formula, space group, system, method, remark, substitution energy [eV]
YScAlN3, "P1, triclinic", "point defect Ti_Sc (site 2 of 2), 1 of 4 replaced", DFT-LDA, doubtful: it includes the strain energy of another functional's geometry, 0.54
AuAg9In2, "P4/mmm, tetragonal", "point defect Al_In, 1 of 4 replaced", DFT (r2SCAN), doubtful, 0.12
C15 LaNi2, Fd-3m, "Zn substituting for Ni, 1 in 16", PET-OMat-S (machine-learned potential), -, 0.23
TaNbO5, Pm, "N substituting for O (next to 2 Ta), 1 in 20", SevenNet-l3i5 (machine-learned potential), -, 5.14
iron palladium (FePd), "R-3m, rhombohedral", "point defect Mn_Fe, 1 of 16 replaced", PET-OMat-S (machine-learned potential), -, -0.17
Cu2Al3, P-3m1, "Zn substituting for Al (11-fold site), under +1.6% of biaxial strain in the (0001) plane, 1 in 27", DFT (r2SCAN), doubtful, -0.11
ordered Ta0.5Nb0.5WS4, "P1, triclinic", "point defect Bi_W (site 2 of 2), 1 of 4 replaced", PET-MAD-S 1.6 (machine-learned potential), doubtful: it includes the strain energy of another functional's geometry, 4.57
ThWB4, "Cmmm, orthorhombic", "point defect Y_Th, 1 of 4 replaced", DFT (PBEsol), -, -0.18
MoTaS2Se2, "P-6m2, hexagonal", "point defect As_S, 1 of 8 replaced", PET-OMat-S (machine-learned potential), doubtful: it includes the strain energy of another functional's geometry, 2.17
TaMoSe4, P-6m2, "Nb substituting for Ta, 1 in 4", DFT-LDA, doubtful: it includes the strain energy of another functional's geometry, -0.28
RuGe, "Pm-3m, cubic", "point defect Au_Ru, 1 of 16 replaced", DFT (PBEsol), doubtful, 1.96
1T'-molybdenum ditelluride, -, "point defect Sb_Te (site 3 of 4), 1 of 16 replaced", SevenNet-l3i5 (machine-learned potential), doubtful: it includes the strain energy of another functional's geometry, 0.68
zinc-blende InAs, F-43m, "Ga substituting for In, 1 in 16", r2SCAN+rVV10, doubtful: it includes the strain energy of another functional's geometry, -0.04
ordered Al1.5Ga0.5O3, "Cm, monoclinic", "point defect Ge_Ga, 1 of 4 replaced", PBE+D3(BJ), doubtful: it includes the strain energy of another functional's geometry, 2.61
thorium oxyselenide (ThOSe), "P4/nmm, tetragonal", "point defect S_Se, 1 of 8 replaced", DFT (r2SCAN), -, -0.35
Pd5GaAs, P4/mmm, "Cd substituting for Ga, 1 in 4", DFT (PBE), doubtful: it includes the strain energy of another functional's geometry, 0.67
MoWN2, P3m1, "In substituting for W (site 1 of 2), 1 in 8", RPBE, doubtful: it includes the strain energy of another functional's geometry, 3.52
ordered GeS0.5Se0.25Te0.25, "Pm, monoclinic", "point defect I_Te, 1 of 4 replaced", rVV10, -, 0.08
CaBe2Ge2, "Cmme, orthorhombic", "point defect Al_Be (4-fold site), 1 of 12 replaced", SevenNet-0 (machine-learned potential), -, -0.01
GeSiO4, P21, "N substituting for O (site 1 of 4), 1 in 16", MACE-MPA-0+D3(BJ) (machine-learned potential), -, 4.83
hcp Ir, P63/mmc, "Ni substituting for Ir, 1 in 36", DFT (r2SCAN), doubtful: it includes the strain energy of another functional's geometry, -0.01
trigonal GST-147, -, "point defect Pb_Sb (site 2 of 2), 1 of 12 replaced", rev-vdW-DF2, -, -0.30
InGaSe2, R3m, "I substituting for Se (next to 3 Ga), under +2% of biaxial strain in the (0001) plane (on the ordered crystal's own axes), 1 in 14", SevenNet-0+D3(BJ) (machine-learned potential), -, -0.12
Ti4C3N, "Pm-3m, cubic", "point defect S_N, 1 of 4 replaced", SevenNet-l3i5 (machine-learned potential), -, 0.66
ordered Mg0.375Zn0.625O, "Cm, monoclinic", "point defect Al_Zn (site 4 of 4), 1 of 10 replaced", DFT (r2SCAN), -, -2.39
vacancy-ordered double perovskite rubidium hexabromostannate, -, "point defect Pb_Sn, 1 of 4 replaced", PET-OMat-S+D3(BJ) (machine-learned potential), -, 1.36
2H-silicon carbide, "P63mc, hexagonal", "point defect P_C, 1 of 24 replaced", DFT (r2SCAN), -, 3.57
BaSr2Ti3O9, "P-3m1, trigonal", "point defect Sc_Ti (site 2 of 2), 1 of 6 replaced", DFT (PBEsol), -, 1.56
ordered Ga0.2Al0.8P, "Cm, monoclinic", "point defect Cd_Al (site 1 of 4), 1 of 12 replaced", vdW-DF-cx, doubtful: it includes the strain energy of another functional's geometry, 2.10
PbBi2SnO6, "R3, rhombohedral", "point defect Ge_Bi (site 2 of 2), 1 of 8 replaced", DFT-LDA, -, -0.44
BaSnF6, R-3, "In substituting for Sn, 1 in 4", SevenNet-l3i5+D3(BJ) (machine-learned potential), doubtful: it relaxed to a cell whose proportions differ from the given one's by over 8%, 2.10
ordered Sn0.75Ge0.25O2, "Immm, orthorhombic", "point defect Ga_Sn (site 2 of 2), 1 of 6 replaced", SevenNet-0 (machine-learned potential), -, 0.96